Simulation summary

crystal & case & method & remark & min E$_{seg}$ vs. interstitial solute in bulk Mo (E$_{seg}$ < 0: segregation favored) [eV] \\
\hline
B at the Σ11 (113)[1$\bar{1}$0] symmetric tilt grain boundary in bcc Mo & 0.99 nm² per solute atom & RPBE & the same calculation in r2SCAN missed its lab check & -3.46 \\